* CuN$_2$P in I$\bar{4}$2d, #122, Cu-site Ru (Ru$_{\mathrm{Cu}}$), Ru doping level: 25%: LDA+U (remark: doubtful: the moment doesn't fit the electron count, so bands are partly filled on this k-mesh) net spin moment of the cell 0.656 μB, largest spin moment on one atom 0.366 μB
* stibnite S$_3$Sb$_2$ in Pnma, #62, Sb-site vanadium (3-fold site), 1 in every 16 substituted: r²SCAN net spin moment of the cell 2 μB, largest spin moment on one atom 1.866 μB
* Ni$_5$Sc in P6/mmm, #191, Ni-site Al (Al$_{\mathrm{Ni}}$) (6-fold site), Al doping level: 10%: rMS-RPBEl (remark: doubtful) net spin moment of the cell 1.921 μB
* bixbyite Gd$_2$O$_3$, Gd-site Er (Er$_{\mathrm{Gd}}$) (site 2 of 2), 1 in every 16 substituted: GGA-PBEsol net spin moment of the cell 108 μB, largest spin moment on one atom 6.784 μB
* MgAl2O4 in Cmcm, Se substituting for Al, 1 in 12: GGA-PBEsol net spin moment of the cell 1 μB
* Cl$_4$MoO in I4, #79, O-site N (N$_{\mathrm{O}}$), 1 in every 4 substituted: r2SCAN+D3(BJ) net spin moment of the cell 1 μB, largest spin moment on one atom 0.229 μB
* Li$_3$NbO$_4$ in I$\bar{4}$3m, #217, Nb-site Al (Al$_{\mathrm{Nb}}$), 1 in every 4 substituted: GGA-PBEsol net spin moment of the cell 2 μB, largest spin moment on one atom 0.479 μB
* ZnAl4O7 in C2/c, neutral Zn-on-Al antisite (site 2 of 2), 48-atom cell: GGA-PBEsol (remark: doubtful: the cell isn't fully relaxed) net spin moment of the cell 1 μB, largest spin moment on one atom 0.202 μB
* Al$_4$CoNi$_3$ in Cmmm, #65, Al-site Zn (Zn$_{\mathrm{Al}}$), Zn doping level: 6.25%: HSE (remark: doubtful) net spin moment of the cell 7.593 μB
* TiMo3C2N2 in P3m1, neutral Mo vacancy (site 1 of 3), 32-atom cell: GGA-PBEsol (remark: doubtful) net spin moment of the cell 0.175 μB
* BaI$_6$Pb$_2$ in R$\bar{3}$m, #166, neutral vacant I site (Va$_{\mathrm{I}}$) (site 3 of 3), simulation box of 36 atoms: r2SCAN+D3(BJ) (remark: doubtful: the moment doesn't fit the electron count, so bands are partly filled on this k-mesh) net spin moment of the cell 0.556 μB, largest spin moment on one atom 0.021 μB
* GeMnN$_2$ in Pna2$_1$, #33, Ge-site Al (Al$_{\mathrm{Ge}}$), 1 in every 8 substituted: r2SCAN+rVV10 (remark: doubtful) net spin moment of the cell 0.007 μB, largest spin moment on one atom 3.974 μB